Calculated properties

crystal, system, theory, remark, result
Hf in place of one Al atom 4.7 Å below the Al-terminated θ-CuAl2(001) surface, -, RPBE on rescaled rev-vdW-DF2 geometries, the same calculation in rev-vdW-DF2 missed its lab check on pure metals, "substitution energy E_sub (Hf on the Al site, elemental solid reference states) -0.31 eV"
Ni-doped stepped Ru(10-15) (one dopant atom on the Ru site 2.3 Å below the surface), -, BEEF-vdW on rescaled rev-vdW-DF2 geometries, the same calculation in rev-vdW-DF2 missed its lab check on pure metals, "substitutional defect formation energy E_f (μ_Ni from ferromagnetic bulk Ni, μ_Ru from bulk Ru) 0.29 eV; impurity segregation energy, E(this site) − E(same site type 3.9 Å deep) -0.06 eV"
Ti in place of one Si atom 0.4 Å below the Si-terminated NbSi2(10-12) surface, -, rev-vdW-DF2, this method missed its lab check on pure metals, "substitution energy E_sub (Ti on the Si site, elemental solid reference states) 1.00 eV; impurity segregation energy, E(this site) − E(same site type 4.1 Å deep) 0.03 eV"
one Br-for-Al substitution 5.8 Å deep in RuAl(100) with Al termination, -, rev-vdW-DF2, this method missed its lab check on pure metals, Br_Al defect formation energy with chemical potentials fixed by gas-phase HBr minus ½ H2 for Br and the elemental solid for Al 4.32 eV
RhAl(110) slab with one Ag atom substituted at the Rh site 4.3 Å below its Al/Rh-terminated surface, -, RPBE on rescaled rev-vdW-DF2 geometries, the same calculation in rev-vdW-DF2 missed its lab check on pure metals, "substitution energy E_sub (Ag on the Rh site, elemental solid reference states) 2.52 eV"
S-doped stepped Mo(321) (one dopant atom on the Mo site 0.7 Å below the surface), -, r²SCAN+rVV10 on rescaled rev-vdW-DF2 geometries, the same calculation in rev-vdW-DF2 missed its lab check on pure metals, "substitutional formation energy E_f (μ_S from gaseous H2S minus H2, μ_Mo from bulk solid Mo) -1.46 eV; impurity segregation energy, E(this site) − E(same site type 4.0 Å deep) -3.00 eV"
CoSi(100) slab with one Sb atom substituted at the Si site 0.6 Å below its Co/Si-terminated surface, Sb moves off-site on relaxation, RPBE on rescaled rev-vdW-DF2 geometries, the same calculation in rev-vdW-DF2 missed its lab check on pure metals; the clean slab may be magnetic, formation energy of substitutional Sb at the Si site relative to SbH3(g) − 3/2 H2(g) and Si(s) -0.31 eV
substitutional I at a site 4.5 Å below the Pd(111) surface, -, BEEF-vdW on rescaled rev-vdW-DF2 geometries, the same calculation in rev-vdW-DF2 missed its lab check on pure metals, I_Pd defect formation energy with chemical potentials fixed by gas-phase HI minus ½ H2 for I and the elemental solid for Pd 0.28 eV
Si-terminated TaSi2(10-12) with one Ta atom 3.3 Å below the surface replaced by S, S moves off-site on relaxation, BEEF-vdW on rescaled rev-vdW-DF2 geometries, "the same calculation in rev-vdW-DF2 missed its lab check on pure metals; a host atom moved far off its site; metastable, as a structure with a displaced host atom lies lower", "substitutional formation energy E_f (μ_S from gaseous H2S minus H2, μ_Ta from bulk solid Ta) 3.74 eV; impurity segregation energy, E(this site) − E(same site type 4.2 Å deep) -0.55 eV"
O in place of one Si atom 5.1 Å below the Si/Ti-terminated Ti5Si3(0001) surface, O relaxes off the site, r²SCAN+rVV10 on rescaled rev-vdW-DF2 geometries, the same calculation in rev-vdW-DF2 missed its lab check on pure metals; the slab may have a lower magnetic state, "substitutional formation energy E_f (μ_O from gaseous H2O minus H2, μ_Si from bulk solid Si) 1.41 eV"
substitutional Al at a top-layer Si site of the Si-terminated C54-TiSi2(111) surface, a < b < c setting, RPBE on rescaled rev-vdW-DF2 geometries, the same calculation in rev-vdW-DF2 missed its lab check on pure metals; the clean surface is partly reconstructed, "substitution energy E_sub (Al on the Si site, elemental solid reference states) 0.32 eV; impurity segregation energy, E(this site) − E(same site type 4.4 Å deep) 0.04 eV"
one hafnium atom incorporated on the aluminum sublattice of NiAl at 4.2 Å below the Al/Ni-terminated (110) face, -, BEEF-vdW on rescaled rev-vdW-DF2 geometries, the same calculation in rev-vdW-DF2 missed its lab check on pure metals, "substitution energy E_sub (Hf on the Al site, elemental solid reference states) 0.81 eV"
substitutional Ge atom in the top layer of Ir(100), -, rev-vdW-DF2, "this method missed its lab check on pure metals; the real surface reconstructs, unlike this one", "substitution energy E_sub (Ge on the Ir site, elemental solid reference states) -1.19 eV; impurity segregation energy, E(this site) − E(same site type 3.8 Å deep) -1.79 eV"
B replacing one Rh atom at a depth of 3.3 Å in Si-terminated RhSi(011) (MnP structure), "shortest axis b, longest axis c, boron relaxes out of the lattice site", RPBE on rescaled rev-vdW-DF2 geometries, the same calculation in rev-vdW-DF2 missed its lab check on pure metals, formation energy of substitutional B at the Rh site relative to BH3(g) − 3/2 H2(g) and Rh(s) 2.63 eV
Si-terminated NiSi2(111) with one Ni atom 3.8 Å below the surface replaced by Nb, -, rev-vdW-DF2, "this method missed its lab check on pure metals; a whole plane shifted sideways, so it may depend on the slab's size", "energy to replace one nickel atom with niobium, using solid niobium and ferromagnetic solid nickel as reservoirs 2.45 eV"
Sn in place of one Ni atom in the top plane of the ferromagnetic Ni(111) surface, -, BEEF-vdW on rescaled rev-vdW-DF2 geometries, the same calculation in rev-vdW-DF2 missed its lab check on pure metals, "substitution energy (Sn taken from solid α-Sn, Ni returned to ferromagnetic solid Ni) -1.45 eV; impurity segregation energy, E(this site) − E(same site type 4.0 Å deep) -1.44 eV"
substitutional Ti at a site 4.0 Å below the Rh(110) surface, -, RPBE on rescaled rev-vdW-DF2 geometries, the same calculation in rev-vdW-DF2 missed its lab check on pure metals, "substitution energy E_sub (Ti on the Rh site, elemental solid reference states) -2.51 eV; impurity segregation energy, E(this site) − E(same site type 5.2 Å deep) -0.09 eV"
Al/Ir-terminated IrAl(110) with one outermost Al atom replaced by Cu, -, r²SCAN+rVV10 on rescaled rev-vdW-DF2 geometries, the same calculation in rev-vdW-DF2 missed its lab check on pure metals, "substitution energy E_sub (Cu on the Al site, elemental solid reference states) 2.34 eV; impurity segregation energy, E(this site) − E(same site type 4.4 Å deep) 0.16 eV"
germanium replacing one molybdenum atom 1.7 Å beneath the silicon-terminated (10-11) face of hexagonal MoSi2, Ge moves off-site on relaxation, BEEF-vdW on rescaled rev-vdW-DF2 geometries, the same calculation in rev-vdW-DF2 missed its lab check on pure metals, "substitution energy E_sub (Ge on the Mo site, elemental solid reference states) 1.96 eV; impurity segregation energy, E(this site) − E(same site type 4.6 Å deep) -2.79 eV"
substitutional Al at a site 3.6 Å below the Cu(100) surface, -, r²SCAN+rVV10 on rescaled rev-vdW-DF2 geometries, the same calculation in rev-vdW-DF2 missed its lab check on pure metals, "substitution energy E_sub (Al on the Cu site, elemental solid reference states) -0.71 eV; impurity segregation energy, E(this site) − E(same site type 5.4 Å deep) 0.01 eV"
W_Ni in a-Ni50Ta50, averaged over the different sites, PBEsol on r²SCAN geometries, not checked against measurements; a learned potential made the glass; only 2 sites gave a value, substitutional energy with respect to bulk tungsten and bulk nickel 1.25 eV
substitutional Nb atom in the top layer of W(110), -, RPBE on rescaled rev-vdW-DF2 geometries, the same calculation in rev-vdW-DF2 missed its lab check on pure metals, "substitution energy E_sub (Nb on the W site, elemental solid reference states) -0.67 eV; impurity segregation energy, E(this site) − E(same site type 4.4 Å deep) -0.29 eV"
Si-terminated PtSi(011) with one Pt atom 1.0 Å below the surface replaced by Hf, lattice constants ordered b < a < c, BEEF-vdW on rescaled rev-vdW-DF2 geometries, the same calculation in rev-vdW-DF2 missed its lab check on pure metals, "substitution energy E_sub (Hf on the Pt site, elemental solid reference states) 0.82 eV; impurity segregation energy, E(this site) − E(same site type 4.0 Å deep) 0.13 eV"
substitutional Cu atom in the top layer of Nb(110), -, BEEF-vdW on rescaled rev-vdW-DF2 geometries, the same calculation in rev-vdW-DF2 missed its lab check on pure metals, "substitution energy E_sub (Cu on the Nb site, elemental solid reference states) -0.04 eV; impurity segregation energy, E(this site) − E(same site type 4.6 Å deep) -0.47 eV"